DFT results

r²SCAN ΔSCF on r²SCAN+rVV10 geometries gives a C atom (in C6H15O3Si; bonded to 3 H and C; one of 3 alike) of reacted Si(OEt)4 (split into C6H15O3Si (on Mo and O) and C2H5O (on Mo)) on O-covered Mo(110) (0.50 ML, threefold sites, 2×1) (0.89 nm⁻² coverage) (remark: not checked against measurements; other products may be lower; the hole is probably overscreened in this small cell; a charge-transfer final state, so the main line may lie higher) a core-level C 1s binding-energy shift (relative to C bonded to 3 H and C in gaseous Si(OEt)4, after adding the adsorbate-free surface's work function) of 0.38 eV and a final-state (screening) part of the C 1s shift (relative to C bonded to 3 H and C in gaseous Si(OEt)4, after adding the adsorbate-free surface's work function) of -0.93 eV.
scalar-relativistic r²SCAN predicts that an isolated He⁰–F⁰ atom pair (lowest electronic state found, unrestricted calculation) has a difference between the numbers of majority- and minority-spin electrons at 0.05 Å of 1, a difference between the numbers of majority- and minority-spin electrons at 0.07 Å of 1, a difference between the numbers of majority- and minority-spin electrons at 0.1 Å of 1, a difference between the numbers of majority- and minority-spin electrons at 0.125 Å of 1, a difference between the numbers of majority- and minority-spin electrons at 0.15 Å of 1 and a difference between the numbers of majority- and minority-spin electrons at 0.2 Å of 1.
rev-vdW-DF2 gives XeF2 on the TiN(111) surface with a full monolayer of O substituting for the next N layer (molecular adsorption, coverage 1.08 nm⁻²) (remark: not checked against measurements; an idealized termination; at best metastable, as a reacted form is lower in r2SCAN+rVV10) an adsorption energy E_ads (negative = exothermic) of -0.23 eV.
r²SCAN+rVV10 gives single Sb adatom on suspended graphene with a 555-777 divacancy (3 pentagons, 3 heptagons) (remark: not checked against measurements; assumes that the spin changes freely) an energy barrier for passing through the monolayer from the landing site of 6.00 eV.
HSE06-D3(BJ)//r²SCAN+rVV10 with a ωB97M-V cluster correction predicts that the etch step (*O)3SiF + Cl(g) → (*O)2SiClF + *O• (Cl• breaking the Si-O back bond, from the Si side) on F-terminated α-cristobalite SiO2(101) (4.9 F nm⁻²) (1.63 nm² slab model) (remark: r2SCAN+rVV10 missed its lab check on barriers; a lower path may exist; semilocal DFT tends to lower or remove radicals' barriers; without the halogen atom's spin-orbit coupling) has an ETS (relative to separated reactants) of 1.59 eV.
DFT (r2SCAN) gives Ti replacing Ni at the Σ9 (221) symmetric tilt boundary about [1-10] in CsCl-type NiAl (X_Ni substitutional at the GB, distance to GB plane 2.8 Å, one X atom per 0.74 nm²) (remark: not checked against measurements) an impurity segregation energy with respect to a substitutional lattice site in bulk NiAl (negative if bound) of -0.35 eV.
r²SCAN + T-matrix and Boltzmann transport gives the phosphorus monovacancy (V_P) in indium phosphide (InP) (net charge +1 per defect, number density 1 x 10^20/cm^3, scattering by free charge carriers excluded) (remark: this method missed its lab check on dopants that give free carriers; the defect's scattering is probably a little low; a lower structure may have been missed; this charge state may not be the stable one) a lattice thermal conductivity reduction at room temperature of 78 % and a 300 K thermal resistivity rise due to defects of 56 m K/kW.
rev-vdW-DF2//r²SCAN+rVV10 predicts that MoO2Cl2 adsorbed on a full inhibitor layer of 3-hexyne (bound by hexyne → C6H9* + ½ H2; 3.2 per nm²) on pristine Ru(0001) (slab cell with a surface area of 1.57 nm²) (remark: not checked against measurements) has an adsorption energy for molecular (undissociated) adsorption, negative if favorable of -0.56 eV.
ωB97M-V/SMD//B3LYP-D4 predicts that the aqueous cleavage of the Si-O bond of SiH-O at a corner of the cage Si4O6, whose other corners bear H (a cluster model of hydrogen silsesquioxane) by HF (microsolvated by 3 extra waters, 1 mol/L etchant, associative route) (remark: this method missed its lab check; the change with temperature is unreliable) has a ΔG‡(80 °C, largest rise from reactants or any earlier minimum) of 48.5 kJ/mol and a log10(k_Eyring/s⁻¹) per bond at 80 °C with 1 mol/L etchant of 5.7.
r²SCAN+rVV10 predicts that a C atom (bonded to 3 H and N; one of 3 alike) of gaseous trihydrido(trimethylamine)aluminium (AlH3(NMe3)) (in the isolated-molecule limit) has a carbon–hydrogen bond length of 1.09 Å and a carbon–nitrogen bond length of 1.48 Å.
transition-state theory on optB88-vdW//r²SCAN+rVV10 gives the reaction HfCl4 → HfCl3* + Cl* on model Ru native oxide: disordered RuO2 overlayer on Ru(0001), 3.8 OH per nm² (1.57 nm² supercell, gas pressure 10 Pa) (remark: r2SCAN+rVV10 missed its lab check on sticking probabilities; a structure isn't fully relaxed; from a constrained structure, not a true saddle; its electronic state is in doubt; one patch of a glass that a learned potential made; with estimated vibrations) a base-10 logarithm of the reverse rate coefficient in s⁻¹ at 250 °C of 8.7.
DD-PBE0 predicts that a peroxo species hosting self-trapped holes (charge state +2) in amorphous In-Ga-Zn-O (cation composition 5:1:3) (localized within a few Å of an O site at the valence band maximum, originally coordinated by one Zn (2.00 Å) and two In (2.09, 2.14 Å)) (remark: a learned potential made the glass; not checked against measurements, and a related check on crystals missed; one site in one model) has a transition level ε(+2/0) measured down from the CBM of 1.55 eV and a transition level ε(+2/0) measured from the VBM of 1.40 eV.
ωB97M-V//ωB97X-D3(BJ) gives the RuI(CO)3⁻ + CO channel of dissociative attachment to RuI(CO)4 in the gas phase (remark: not checked against measurements) a 0 K thermochemical threshold energy of -1.67 eV.
ωB97M-V/SMD//B3LYP-D4 gives acidic Si–C hydrolysis (cluster: Si(CH3)3-CH3, model for: low-k SiCOH, etchant: aq. H3O⁺) (3 extra explicit H2O, [etchant] = 1 M, dissociative mechanism) (remark: this method missed its lab check; probably too high, as the hydronium must stay beside the bond) a ΔG‡(25 °C, largest rise from reactants or any earlier minimum) of 155.8 kJ/mol, a log10(k_Eyring/s⁻¹) per bond at 25 °C with 1 mol/L etchant of -14.5 and a log_10 of the per-bond second-order Eyring rate constant (M⁻¹ s⁻¹) at 25 °C in the dilute limit of -14.5.
DFT (PBEsol) predicts that randomly placed Al atoms on Ta sites in Ta2N (P-3m1) (12.1 per 100 lattice sites, or 18% of the Ta sites) has a shortest Al–Al distance of 2.74 Å, a closest Al···N contact of 2.03 Å, a closest Al···Ta contact of 2.74 Å, a shortest N–N distance of 2.79 Å, a closest N···Ta contact of 2.09 Å and a shortest Ta–Ta distance of 2.83 Å.
PBE0-D3(BJ)//ωB97X-D3(BJ) predicts that the BeBr + Br channel of gas-phase BeBr2 dissociation (remark: not checked against measurements) has a bond dissociation energy at 0 K of 4.72 eV.
PBEsol on r²SCAN+rVV10 geometries gives perovskite SrTiO3 with 1 La for Sr and 1 Al for Ti in 4 formula units (lowest arrangement found, (110) film at 0% biaxial strain, space group P1, pseudocubic axes a ≤ b) (remark: not checked against measurements; for one orientation of the dopants; its symmetry isn't settled) a mean Z*aa(Ti) of 6.33 e, an average Z*bb(Ti) of 6.59 e, a mean Ti Born charge Z* parallel to the c axis of 6.51 e, a mean Z*aa(Al) of 3.91 e, an average Z*bb(Al) of 3.85 e and a mean Al Born charge Z* parallel to the c axis of 3.98 e.
DD-PBE0 on HSE06 geometries gives the Cl_O-V_O associate in α-alumina (R-3c) (charge 0, spin 1/2, about C1 symmetry, nucleus: O with 4 Al at 1.82 to 2.01 Å, 2.62 Å from the atom with the most spin) a ¹⁷O Fermi contact term of -69.2 MHz, a ¹⁷O anisotropic hfi parameter (A∥ − a)/2 of -7.62 MHz, an electric quadrupole interaction constant eQV_zz/h of O-17 of 2.23 MHz and a Voronoi spin population of the atom of 0.057 electrons.
DFT (r2SCAN) predicts that an O atom (bonded to 2 Ga and 1 Zn; 3.94 Å from the defect) at an O vacancy holding two H (charge 0; as two H on metals; the missing O was bonded to 2 In and 1 Zn; nearest metals In at 2.0 Å, In at 2.1 Å, Zn at 2.2 Å, Ga at 2.9 Å and Zn at 3.3 Å) in non-crystalline InGaZnO4 formed by cooling at 3 kelvin per picosecond (remark: such values missed their lab check; a learned potential made the glass; the sign means little, as η is near 1) has an oxygen-17 quadrupolar coupling C_Q of -4.69 MHz and a η (EFG) of 0.94.
r²SCAN+rVV10 gives Si-doped wurtzite GaN with Si on 12.5% of cation sites and charge-compensating vacancies on 4.17% of cation sites (single-domain, fully relaxed Ga40Si6N48 supercell, one special quasi-random structure) (remark: this method missed its lab check) a piezoelectric coefficient d33 of 2.8 pm/V, a piezoelectric coefficient d31 of -1.4 pm/V, a piezoelectric coefficient d15 of -3.2 pm/V and an effective d33,f of a film clamped by its substrate, along c of 2.14 pm/V.
dielectric-dependent range-separated hybrid r²SCAN predicts that N_S in free-standing monolayer 1T-ZrS2 (remark: a shallow level, mostly set by the cell's size; depends on the cell's size; one charge is never the lowest in HSE06 (negative U); such values missed their lab check) has a transition level ε(0/−1) measured from the VBM of 0.61 eV, a transition level ε(0/−1) measured down from the CBM of 2.25 eV and an ε(0/-1) vs. vacuum of -6.90 eV.
ωB97M-V//ωB97X-D3(BJ) predicts that the gas-phase dissociation Ga(MeCp)Me⁺ → GaMe⁺ + MeCp (remark: not checked against measurements) has a D(0 K) of 3.71 eV.
DFT (r2SCAN) predicts that HfO2 (P21/c) (baddeleyite structure, axes a < b < c, β = 100°, in compression along [010], other stresses relaxed) has an initial modulus of elasticity of 276 GPa.
scalar-relativistic r²SCAN gives an isolated Y⁰–Pb⁰ atom pair (lowest electronic state found, unrestricted calculation) (remark: spin-contaminated, so the true ground state's may differ) a difference between the numbers of majority- and minority-spin electrons at 0.5 Å of 3, a difference between the numbers of majority- and minority-spin electrons at 2.4 Å of 1 and a difference between the numbers of majority- and minority-spin electrons at 2.6 Å of 1.